formula	symmetry	functional	remark	result
Mo₂(PO₄)₃	P1̄, triclinic	r²SCAN+U	-	elastic constant (C24) 11.9 GPa; elastic constant (C25) -3.3 GPa; elastic constant (C26) 4.1 GPa; elastic constant (C34) 9.3 GPa; elastic constant (C35) -5.0 GPa; elastic constant (C36) -2.4 GPa
LiIn(CN2)2	Pbcn	r²SCAN	-	elastic constant (C44) 29.5 GPa; elastic constant (C55) 10.5 GPa; elastic constant (C66) 9.7 GPa
SrAu₄Te	F4̄3m, cubic	r²SCAN	-	elastic constant (C11) 118 GPa; elastic constant (C12) 79.8 GPa; elastic constant (C44) 25.4 GPa
Ba₂Mg₃AgBi₄	P4̄m2, tetragonal	r²SCAN+rVV10	elastically unstable	elastic constant (C11) 59.5 GPa; elastic constant (C12) 32.0 GPa; elastic constant (C13) 28.7 GPa; elastic constant (C33) 58.8 GPa; elastic constant (C44) 13.4 GPa; elastic constant (C66) -7.3 GPa
Mg5Pd6P	Cmmm	r²SCAN	-	elastic constant (C44) 59.4 GPa; elastic constant (C55) 46.3 GPa; elastic constant (C66) 8.3 GPa
Y₂ScN₃	Immm, orthorhombic	r²SCAN	-	elastic constant (C11) 365 GPa; elastic constant (C12) 92.3 GPa; elastic constant (C13) 82.0 GPa; elastic constant (C22) 349 GPa; elastic constant (C23) 94.4 GPa; elastic constant (C33) 366 GPa
Pt₂Au	P3̄m1, trigonal	r²SCAN	-	elastic constant (C11) 328 GPa; elastic constant (C12) 193 GPa; elastic constant (C13) 180 GPa; elastic constant (C33) 301 GPa; elastic constant (C44) 25.7 GPa; elastic constant (C14) -11.5 GPa
Zr4Rh	I4/m	r²SCAN	-	elastic constant (C11) 164 GPa; elastic constant (C12) 89.3 GPa; elastic constant (C13) 82.0 GPa; elastic constant (C33) 181 GPa; elastic constant (C44) 45.0 GPa; elastic constant (C66) 44.2 GPa
BaZnMnSe₃	Cmcm, orthorhombic	r²SCAN+rVV10	-	elastic constant (C11) 98.3 GPa; elastic constant (C12) 34.5 GPa; elastic constant (C13) 28.4 GPa; elastic constant (C22) 75.3 GPa; elastic constant (C23) 26.3 GPa; elastic constant (C33) 77.6 GPa
Cu(AsF₆)₂	P1̄, triclinic	r²SCAN+rVV10	-	elastic constant (C45) -2.3 GPa; elastic constant (C46) 1.3 GPa; elastic constant (C56) -2.9 GPa
LaIn3S6	P21/m	r²SCAN	-	elastic constant (C44) 19.8 GPa; elastic constant (C55) 26.3 GPa; elastic constant (C66) 35.3 GPa; elastic constant (C15) 7.3 GPa; elastic constant (C25) 2.3 GPa; elastic constant (C35) 2.6 GPa
ZrGe₂O₆	C2/c, monoclinic	r²SCAN	-	elastic constant (C44) 36.0 GPa; elastic constant (C55) 40.7 GPa; elastic constant (C66) 69.0 GPa; elastic constant (C15) 0.8 GPa; elastic constant (C25) -2.4 GPa; elastic constant (C35) -4.1 GPa